Q: What does rev-vdW-DF2 give for the reaction MoO(OH)* + H* → MoO* + H2O* on Mo(111) (remark: this method missed its lab check; the saddle is only one stage's, and another may be higher; DFT didn't follow the whole path)?
A: The activation barrier from the separately adsorbed reactants is 1.94 eV.

Q: What does optB88-vdW//rev-vdW-DF2 give for c-[C(C(C)(CH2))CCC(CH3)(O)CHCH]* + O* → c-[C(C(C)(CH))CCC(CH3)(O)CHCH]* + OH* on Ru(10-11) (remark: the same calculation in rev-vdW-DF2 missed its lab check)?
A: The activation barrier from the separately adsorbed reactants is 1.85 eV.